r²SCAN ΔSCF on r²SCAN+rVV10 geometries gives a surface Zr atom (bonded to 6 O, and to S of the adsorbate; 1.3 Å below the adsorbate-free surface's top heavy atom) beside reacted MeSH (split into CH3S (on Zr) and H (on O)) on bare monoclinic ZrO2(-111) (coverage 0.75 per nm²) (remark: its lab check passed, but had no case like this; other products may be lower; less sure for a transition metal in a compound) a Zr 3d5/2 BE shift from the substrate signal of -0.19 eV, a Zr 3d5/2 CLS in the initial-state approximation, relative to the substrate peak of -0.12 eV and a final-state contribution to the Zr 3d5/2 core-level shift relative to the substrate peak of -0.07 eV.
PBEsol ΔSCF on r²SCAN+rVV10 geometries predicts that a Zr atom (in C9H17N2Zr; bonded to 2 N and 5 C, and to 2 O of the surface) of the adsorbed product of the step O-H* + ZrCp(NMe2)3 → O-Zr(C5H5)(NMe2)2* + HNMe2 on hydroxylated monoclinic HfO2(-111), with 2.3 terminal OH and 2.3 bridging OH per nm² (coverage 0.76 per nm²) (remark: not checked against measurements; the product may have lower forms; less sure for a transition metal in a compound) has a Zr 3d5/2 chemical shift relative to Zr bonded to 3 N and 5 C in gaseous cyclopentadienyltris(dimethylamido)zirconium of 0.62 eV.
r²SCAN ΔSCF on r²SCAN+rVV10 geometries predicts that a Zr atom (in C8H25N4Zr; bonded to 4 N, and to O of the surface) of reacted Zr(NMe2)4 (turned into C8H25N4Zr (with H from the slab, on O)) on β-Si$_{3}$N$_{4}$(0001) slab terminated by 6.0 OH and 6.0 NH per square nanometer of surface (coverage 0.67 per nm²) (remark: not checked against measurements; the surface is metastable, as it has a lower form; other products may be lower; less sure for a transition metal in a compound) has a core-level Zr 3d5/2 binding-energy shift relative to Zr bonded to 4 N in gaseous Zr(NMe2)4 of 1.11 eV, an initial-state part of the Zr 3d5/2 shift (relative to Zr bonded to 4 N in gaseous Zr(NMe2)4) of 1.91 eV and a final-state (screening) part of the Zr 3d5/2 shift (relative to Zr bonded to 4 N in gaseous Zr(NMe2)4) of -0.80 eV.